transition-state theory on optB88-vdW//r2SCAN+rVV10 run on non-crystalline SiO2 with 4.1 surface OH groups per square nanometer, Ge2H6 adsorbed, 1.45 nm² cell (remark: not checked against measurements; one patch of a glass that a learned potential made; the slab has a lower form) finished: Arrhenius activation energy of molecular desorption (250 °C) = 0.62 eV, log10 of the rate constant of molecular desorption in s⁻¹ (150 °C) = 8.3, log10 of the rate constant of molecular desorption in s⁻¹ (250 °C) = 9.8, log10 of the rate constant of molecular desorption in s⁻¹ (350 °C) = 10.7, log10 of the rate constant of molecular desorption in s⁻¹ (450 °C) = 11.4
PBEsol run on Co [No. 225], mode I cleavage on (111), cut between atomic planes 2.00 Å apart finished: traction (at a rigid opening of 0.15 Å) = 20.1 GPa, traction (at a rigid opening of 0.3 Å) = 30.6 GPa, traction (at a rigid opening of 0.45 Å) = 35.2 GPa, traction (at a rigid opening of 0.55 Å) = 35.9 GPa, traction (at a rigid opening of 0.6 Å) = 35.7 GPa, traction (at a rigid opening of 0.8 Å) = 32.7 GPa
PBE0-D3(BJ)//ωB97X-D3(BJ) run on dissociative electron capture by gaseous Y(SH)3 to form the Y(SH)2⁻ anion and neutral SH (remark: not checked against measurements) finished: thermochemical threshold energy at 0 K = 2.68 eV
ωB97M-V//ωB97X-D3(BJ) run on dissociative (e,2e) reaction of gas-phase Mo(O2CH)2 leading to neutral Mo(O2CH) and structurally rearranged O2CH⁺ (remark: not checked against measurements) finished: thermochemical threshold energy at 0 K = 12.94 eV
r2SCAN ΔSCF on r2SCAN+rVV10 geometries run on amorphous Al2O3 with 7.2 F per nm², surface Al atom (bonded to F and 4 O, and to F of the adsorbate; 3.4 Å below the adsorbate-free surface's top heavy atom) beside reacted SiF4 (split into F3Si (on Al, F and O) and F (on Al)), coverage 0.90 per nm² (remark: its lab check passed, but had no case like this; one small patch, and a learned potential made the glass; the surface is metastable, as it has a lower form; its calibration, in a metal, may not carry over; other products may be lower) finished: core-level Al 2p3/2 binding energy (from the vacuum level of the adsorbate-free surface, calibrated to one measured line) = 81.65 eV
LAK on r2SCAN geometries run on amorphous InGaZnO4 quenched at 270 K/ps, O atom (neighbours Ga at 1.89 Å (which has 5 O), Ga at 1.92 Å (4 O), Zn at 1.93 Å (4 O); 3.53 Å from the defect) at interstitial H (charge -1; as H on metal; nearest metals Ga at 1.7 Å, Zn at 1.8 Å, Zn at 2.6 Å, In at 3.0 Å and Ga at 3.1 Å) (remark: such values missed their lab check; a learned potential made the glass; usually not the lowest form at this charge) finished: quadrupole coupling C_Q of ¹⁷O = 5.05 MHz, field-gradient asymmetry η = 0.35
ωB97M-V//PBE0-D3(BJ) run on gas-phase reaction Ga(NEtMe)3 → Ga(NEtMe)2 + NEtMe (remark: not checked against measurements) finished: bond dissociation enthalpy at 298 K = 306.6 kJ/mol, Gibbs energy of reaction at 298 K and 1 bar = 244 kJ/mol, Gibbs energy of reaction at 500 K and 1 bar = 201 kJ/mol, Gibbs energy of reaction at 700 K and 1 bar = 158 kJ/mol
RPBE//rev-vdW-DF2 run on adsorbed CH2CH on Ir(111) with preadsorbed C at 3.9 atoms/nm², 1.03 nm² cell (remark: the same calculation in rev-vdW-DF2 missed its lab check on clean surfaces; an adsorbed state may be short-lived; the search may have missed a lower arrangement of the layer) finished: change in adsorption energy from the clean surface (positive if weaker) = 0.42 eV
harmonic transition-state theory on optB88-vdW//rev-vdW-DF2 run on surface step cyclo[CH(SiI)CHCHCHCH]* → cyclo[CH(Si)CHCHCHCH]* + I* on the Ni-terminated δ-Ni2Si(100) surface, axes b < a < c (remark: the same calculation in rev-vdW-DF2 missed its lab check on barriers) finished: log10 of the forward rate constant in s⁻¹ (200 °C) = 11.0, log10 of the forward rate constant in s⁻¹ (300 °C) = 11.2, log10 of the forward rate constant in s⁻¹ (400 °C) = 11.4, log10 of the backward rate constant in s⁻¹ (300 °C, per site at unit coverages) = 4.0
r2SCAN+rVV10 run on isolated W adatom on W(110) with in-surface Ge at a concentration of 1/4 ML (remark: not checked against measurements; the added element's arrangement is assumed) finished: hopping diffusion barrier in the easiest direction = 1.085 eV, barrier for exchange with a surface atom = 0.220 eV
ωB97M-V//ωB97X-D3(BJ) run on gaseous CdCl, name: cadmium monochloride finished: Cd 5s share of the extra electron's orbital in the relaxed anion = 70 %, Cl 3p share of the extra electron's orbital in the relaxed anion = 23 %, share of the extra electron's orbital in the relaxed anion that lies outside the free atoms' occupied shells = 7 %, root-mean-square radius of the extra electron's orbital in the relaxed anion = 2.2 Å
r2SCAN+rVV10 run on zinc blende Al0.67Sc0.33N with P on 8.33% of the anion sites, stress-free, one quasi-random Al32Sc16P4N44 cell finished: mean Bader charge of Al = 2.46 e, mean Bader charge of Sc = 1.88 e, mean Bader charge of N = -2.27 e, mean Bader charge of P = -2.22 e
HSE06 on r2SCAN geometries run on amorphous In-Ga-Zn oxide (In:Ga:Zn = 2:1:1), H atom (neighbours In at 1.81 Å (which has 5 O), In at 2.11 Å (4 O); nearest O at 2.63 and 2.69 Å) at an O vacancy holding one H (charge 0; as H on metal; the missing O was bonded to 3 In and 1 Ga; nearest metals In at 1.8 Å, In at 2.4 Å, Ga at 2.5 Å, In at 3.5 Å and In at 3.6 Å) (remark: not checked against measurements; a learned potential made the glass; this form is never the stable one in HSE06) finished: isotropic ¹H hyperfine coupling = 12.7 MHz, principal ¹H hyperfine value (smallest in size) = 11.5 MHz, principal ¹H hyperfine value (middle in size) = 12.0 MHz, principal ¹H hyperfine value (largest in size) = 14.6 MHz
PBEsol on rescaled r2SCAN geometries run on Al [Fm-3m], Mo-N pair (Mo on Al's site and interstitial N), 108-site supercell, 4.29 Å apart, sharing 1 host neighbour, N beside 4 Al (remark: not checked against measurements; takes r2SCAN's k-mesh correction, which is too large for this functional; the interaction reaches far, so further shells and periodic images may matter; may not be converged with the k-mesh) finished: binding energy (positive if they attract) = 0.153 eV
HSE06 run on diamond cubic Si, migration of the Na interstitial, path: the lowest for long-range travel, charge +1 (remark: the same calculation in r2SCAN missed its lab check) finished: migration volume (positive if pressure raises the barrier) = 3.4 Å³, slope of the migration barrier with tensile biaxial strain in the (001) plane = -26 meV/%, slope of the migration barrier with tensile strain under uniaxial stress along [110] (minimum over orientations) = -50 meV/%, slope of the migration barrier with tensile strain under uniaxial stress along [110] (maximum over orientations) = 26 meV/%
PBEsol run on zincite (ZnO), N_O-V_O pair, in the lowest form on its migration path (remark: a rival form or path lies close; not checked against measurements) finished: relaxation volume (charge +1, Fermi level at the valence band top) = 12.1 Å³, relaxation volume (charge +1, Fermi level at the conduction band bottom) = 13.7 Å³
r2SCAN+rVV10 run on bare Mo(110) slab, reaction MoO2(acac)2 → C10H13MoO6* + H* (by C-H scission; MoO2(acac)2 = bis(acetylacetonato)dioxomolybdenum) at a full inhibitor layer of (dimethylamino)trimethylsilane (bound by SiMe3(NMe2) → SiC5H14N* + ½ H2; 2.0 per nm²), 1.54 nm² cell (remark: an unconfirmed saddle; the inhibitors move aside, over an unknown barrier) finished: reacting C-H distance at the transition state = 1.47 Å, reacting H-Mo distance at the transition state = 1.85 Å, reacting C-Mo distance at the transition state = 2.43 Å
RPBE on rescaled r2SCAN geometries run on NiSi [No. 62], suspended (100)-oriented film, 0.51 nm in thickness,, 8 atomic layers, both faces Si-terminated and cut 0.87 Å above the next Ni layer, 300 K, current along [001] (remark: not checked against measurements) finished: ballistic conductance per width (Fermi level shifted by -0.2 eV) = 6.59 G₀/nm, ballistic conductance per width (Fermi level shifted by -0.1 eV) = 6.62 G₀/nm, ballistic conductance per width (Fermi level shifted by +0.1 eV) = 4.11 G₀/nm, ballistic conductance per width (Fermi level shifted by +0.2 eV) = 4.52 G₀/nm
ωB97M-V/C-PCM//B3LYP-D4 run on the aqueous cleavage of the Si-Si bond of Si(SiH3)(CH3)(OH)-SiH3 (a cluster model of silicon with carbon) by OH⁻, 3 further explicit waters, etchant at 1 mol/L, associative path (remark: this method missed its lab check; B3LYP-D4 and ωB97M-V disagree, so the saddle may be misplaced) finished: Gibbs energy barrier at 25 °C (largest rise from the reactants or any minimum reached first) = 52.8 kJ/mol, log10 of the Eyring rate per bond in s⁻¹ (25 °C, 1 mol/L of etchant) = 3.5
transition-state theory on optB88-vdW//r2SCAN+rVV10 run on bare Ru(0001) slab, reaction HfCp2Cl2 → Hf(C5H5)2Cl* + Cl* (HfCp2Cl2 = dichlorobis(cyclopentadienyl)hafnium) at a full inhibitor layer of acetic acid (bound by AcOH → C2H3O2* + ½ H2; 7.6 per nm²), less one molecule per cell,, 1.57 nm² cell, gas at 10 Pa (remark: not checked against measurements; a product has no bond to the surface, and might desorb; an unconfirmed saddle; with estimated vibrations) finished: log10 of the reverse rate constant in s⁻¹ (250 °C) = -0.5
rev-vdW-DF2 run on ZnF* + * → Zn* + F* on Rh(111), with * a surface site finished: Zn-F distance in the transition state (breaking bond) = 3.64 Å, magnitude of the transition state's imaginary frequency (rigid slab) = 71 cm-1, net Bader charge on the adsorbate in the transition state = -0.25 e, zero-point correction to the forward barrier = -0.01 eV
HSE06+rVV10 on r2SCAN+rVV10 geometries run on one Fe atom on free-standing graphene with a six-atom hole (one ring) whose 6 rim atoms are replaced by N (remark: the same calculation in r2SCAN+rVV10 missed its lab check) finished: binding energy (at its deepest site, against the free atom, positive if bound) = 4.01 eV, energy relative to an adatom on the pristine sheet (at its deepest site) = -3.87 eV
CCSD(T)//ωB97X-D3(BJ) run on the gas-phase ion-pair formation e⁻ + BiOF → BiO⁺ + F⁻ + e⁻ (remark: not checked against measurements) finished: thermochemical threshold energy at 0 K = 8.63 eV
scalar-relativistic r2SCAN run on an isolated pair of neutral Ne and Ge atoms, lowest electronic state found, spin-unrestricted finished: expectation value of S² (1.6 Å apart) = 2.01, expectation value of S² (1.8 Å apart) = 2.01, expectation value of S² (2 Å apart) = 2.01, expectation value of S² (2.2 Å apart) = 2.01, expectation value of S² (2.4 Å apart) = 2.01, expectation value of S² (2.6 Å apart) = 2.00